Within TM, a neutral Al vacancy in HfCrRuAl (F-43m) (32-atom cell) (remark: doubtful: the moment doesn't fit the electron count, so bands are partly filled on this k-mesh) is found to have a theoretical HOMO-LUMO gap of 0.000 eV.
Within r²SCAN, Ag2PdBa (11-20) (R-3m) (slab thickness = 9.3 Å) is found to have an average nearest-neighbor distance of 2.841 angstrom, a film thickness t from the outermost nuclear positions of 7.027 angstrom and a minimum atomic pair distance r_min of 2.692 angstrom.